Computed values

| Compound | Space group | Case | Functional | Remark | Result |
|---|---|---|---|---|---|
| BaMg2Ga6 | Immm | - | TM | - | density of states N(E) averaged over approximately EF ± 0.2 eV 0.324 states/eV per atom |
| tetragonal Al₃Fe₄B₂ | P4/mmm | Pt_Fe (14-fold site), 1/16 substitution | DFT (LDA) | - | density of states N(E) averaged over approximately EF ± 0.4 eV 0.455 states/eV per atom |
| trigonal Pd₂P | P31m | Cu_Pd (11-fold site), 1/18 substitution | DFT-PBEsol | - | unit cell dimension a 6.421 Å; lattice parameter c 3.541 Å; mean distance between the dopant and its 11 nearest neighbours 2.698 Å; volumetric strain based on volume per atom -0.228 % |
| orthorhombic MoNbSi (0 0 1) | Pnma | 4.0 Å thick | DFT-HSE06 | - | WF 4.38 eV |
| Ti5GaSb2 | I4/mcm | - | DFT-r2SCAN | - | ΔEf -0.63 eV per atom |
| tetragonal PdCoLaP₂ (1 1 0) | P4/nmm | 6.2 Å thick | DFT-PBEsol | - | WF 3.93 eV |
| tetragonal Mn₂B | I4/mcm | - | HISS | - | density of states N(E) averaged over approximately EF ± 0.4 eV 0.556 states/eV per atom |
| Mg3Cd3S5Se | Pm | neutral Mg vacancy (site 1 of 3), 24-atom cell | TASK | doubtful: the moment doesn't fit the electron count, so bands are partly filled on this k-mesh | total spin moment ms of the cell 1.523 μ_B; maximum local spin moment 0.342 μ_B |
| Pd5Si | Cmcm | neutral O interstitial, 36-atom cell | DFT-r2SCAN | - | density of states N(E) averaged over approximately EF ± 0.4 eV 0.643 states/eV per atom |
| monoclinic SnGe | P2₁ | V_Sn (q = 0) (site 3 of 3), 24-atom host supercell | DFT-PBEsol | - | mean outward relaxation of the nearest neighbours around the defect -0.108 Å; greatest distance moved by any host atom 0.920 Å |
| MgRuCoSi | F-43m | (110) surface, 12.3 Å film | BEEF-vdW | doubtful: it includes the strain energy of another functional's geometry | E_surf 1.75 J/m² |
| CuIn2AsS2 | I-4m2 | (100) surface, 6.1 Å film | DFT-r2SCAN | - | E_surf 0.60 J/m² |